Simulation summary

According to r²SCAN with HSE06 band edges, double perovskite O$_{6}$SbSr$_{2}$Y has a p-type pinning energy E$_{pin}$(p) − E$_{VBM}$ of 0.99 eV.
At the r2SCAN level, Mg/V site exchange in Mg$_{3}$V$_{2}$O$_{8}$ (magnesium orthovanadate) (Cmce, orthorhombic) (charge: 0) shows a total energy change on exchanging the positions of two nearby atoms of 4.84 eV.
According to HSE06, the Sc$_{Hf}$–Zr$_{Hf}$ complex in monoclinic hafnium oxide has a total magnetisation (charge state +1) of 2 Bohr magnetons, a total magnetisation (charge state 0) of 1 Bohr magnetons and a total magnetisation (charge state -1) of 0 Bohr magnetons.
At the r2SCAN level, the (1 1 1) face of O$_{7}$Sc$_{2}$Ti$_{2}$ (C2/m, monoclinic) (outermost layer O, subsurface O and Sc, from the bulk band edges) shows a CBM depth below vacuum of 2.9 eV.
According to r2SCAN, the (1 1 1) face of Cu$_{6}$GaO$_{8}$ (Fm-3m, cubic) (outermost layer O, subsurface 3 Cu) has a work function Φ of 4.6 eV.
At the HSE06 level, the (21-30) surface of wurtzite BeO (P63mc) (ending in BeO over BeO, from the bulk band edges) shows a CBM depth below vacuum of -1.2 eV. Experiment gives BeO (P63mc) an electron affinity of 1.5 eV.
At the r²SCAN with HSE06 band edges level, the point defect H$_{i}$ in CLaO (C2/m, monoclinic) shows a number of singly occupied orbitals in the +1 charge state of 0.00, a number of singly occupied orbitals in the 0 charge state of 1 and a number of singly occupied orbitals in the -1 charge state of 0.00.
According to r2SCAN, the (1 1 0) face of Al$_{8}$CaNi$_{2}$ (Pbam, orthorhombic) (outermost layer Al, subsurface Al) has a work function Φ of 3.7 eV.
According to r²SCAN+rVV10, PtRhS$_{4}$ (C2/m, monoclinic) has a calculated 1L band gap of 0.00 eV and a calculated monolayer band gap in one spin channel of 1.91 eV.
According to r²SCAN+rVV10, Hg$_{2}$S$_{8}$Sn$_{3}$ (C2/m, monoclinic) has a monolayer EA of 4.70 eV, a geometric thickness of one layer (without vdW radii) of 3.15 angstrom, an interlayer d-spacing of the bulk of 6.08 angstrom and a closest interlayer contact distance of 3.01 angstrom.
At the r²SCAN+rVV10 with HSE06 band edges level, the point defect C$_{P}$ in P$_{4}$Sr$_{3}$ (Fdd2, orthorhombic) (16b lattice site, (x, y, z) = (0.08, 0.5, 1.0), growth limit where this defect forms most easily) shows an energy of formation for net charge +1 with the electron chemical potential at the VBM of 1.62 eV and an energy of formation for net charge -1 with the electron chemical potential at the VBM of 3.81 eV.
At the r2SCAN level, the (0 1 0) face of AuIn$_{2}$Na (Cmcm, orthorhombic) (outermost layer Na, subsurface 2 In) shows a work function Φ of 3.2 eV.
At the r²SCAN with HSE06 band edges level, Mo on Si's site in HfSiO4 (I41/amd) (in the growth that favours it most) shows a formation energy with the Fermi level at midgap of 2.60 eV.
At the HSE06 level, the point defect F$_{S}$ in S$_{3}$SeZn$_{4}$ (P-43m, cubic) shows a (+/-) defect level above the top of the valence band of 2.34 eV and a (+/-) defect level below the bottom of the conduction band of 0.72 eV.
At the HSE06 level, the F$_{O}$–Hf$_{In}$ complex in bixbyite indium oxide (remark: shallow levels aren't counted) shows a sole stable charge state q of 2 e.
At the r2SCAN level, the (1 1 2) face of O$_{8}$PbZr$_{3}$ (I-42m, tetragonal) (outermost layer 2 O, subsurface O, from the bulk band edges) shows an ionization potential of 7.2 eV.
According to r²SCAN+rVV10, the (0 1 0) face of C$_{12}$H$_{16}$CuN$_{4}$O$_{4}$ (P2$_{1}$/c, monoclinic) (outermost layer a half layer of H, subsurface H, H, H, O, CO, C, C$_{2}$H$_{3}$, C, N, CuC$_{2}$H$_{2}$N$_{2}$, N, C, C$_{2}$H$_{3}$, C, CO, O, H, H, H, 2 H and H) has a height of occupied surface states above the valence-band maximum (VBM) of 0.41 eV and a mean in-plane tensile surface stress of 0.0 N/m.
At the r²SCAN with HSE06 band edges level, a Ce-on-Ag substitution in AgInMg2S4 (I-42m) (remark: further charges may be stable) shows a spectral width of the emission at T = 300 K (h⁺ capture, initial q = +1) of 0.28 eV.
According to r2SCAN, the (001) surface of Sc6CN2 (C2/m) (ending in Sc over N, Sc, Sc and C) has a work function Φ of 3.2 eV.
At the HSE06 level, O$_{2}$SnSr (Pmmn, orthorhombic) shows a calculated 1L band gap of 1.67 eV.
At the r2SCAN level, the (0001) surface of Co2Ni7 (P-31m) (ending in 3 Ni over Co2Ni) shows a mean in-plane tensile surface stress of 2.4 N/m.
At the r2SCAN level, the (1 0 0) face of L12 GaNi$_{3}$ (outermost layer 2 Ni, subsurface NiGa) shows a work function Φ of 4.8 eV.
According to r2SCAN, the (1 1 0) face of Bi$_{2}$O$_{10}$Se$_{3}$ (C2/c, monoclinic) (outermost layer O, subsurface a half layer of O and Se) has an outward shift δz of outer O atoms with respect to mid-slab of -0.28 angstrom.
According to r2SCAN, the (110) surface of BaCuSn2 (Cmcm) (ending in Ba over Sn) has an outward shift δz of outer Ba atoms with respect to mid-slab of -0.11 angstrom.